Calculated properties

The reaction O-H* + MoO2Cl2 → O-MoO2Cl* + HCl at a full inhibitor layer of trimethoxy(propyl)silane (bound by Si(nPr)(OMe)3 + H* → SiC5H13O2* + CH4O; 0.7 per nm²) on methylated amorphous SiO2 (a model of SiOCH), with 2.8 Si-CH3 and 1.4 OH per nm² (1.45 nm² cell, gas at 10 Pa) was studied in transition-state theory on r²SCAN+rVV10 (remark: not checked against measurements; one patch of a glass that a learned potential made; the slab may have a lower form; with estimated vibrations), where its log10 of the net rate per site in s⁻¹, ignoring competing reactions (250 °C) equals -7.0, its log10 of the net rate per site in s⁻¹, ignoring competing reactions (400 °C) equals -5.5 and its log10 of the net rate per site in s⁻¹, ignoring competing reactions (550 °C) equals -4.5.